{"formula": "(101) surface of α-cristobalite SiO2 with 4.9 Q³ silanols/nm²", "case": "band of the scissor of NH2 bonded to Hf (one mode per cell) at the reacting site after the step O-HfBr3* + NH3 → O-HfBr2(NH2)* + HBr (earlier: HfBr4 binds at O-H and loses Br as HBr), 1.6 nm² cell", "xc": "rev-vdW-DF2", "remark": "such values missed their lab check in r2SCAN+rVV10; the product may have lower forms", "ω_harm [cm⁻¹]": 1491}